compound & system & functional & remark & min. Hf-F bond distance [Å] & Hf-F bond length (max) [Å] & min. Hf-O bond distance [Å] & Hf-O bond length (max) [Å] & interatomic distance of the Hf-Cl bond (substrate to adsorbate) [Å] \\
\hline
fluorinated (-111) face of monoclinic-phase HfO2 carrying 18.3 fluorine atoms per square nanometer & surface Hf atom (bonded to 5 F and 2 O, and to Cl of the adsorbate; 1.0 Å below the adsorbate-free surface's top heavy atom) beside intact adsorbed TaCl5, at a coverage of 0.76/nm² & r2SCAN+rVV10 & the surface is metastable, as it has a lower form; partly dissociated, with a bond stretched by over 18%; a bond of the surface opens & 1.98 & 2.22 & 2.22 & 2.59 & 2.46 \\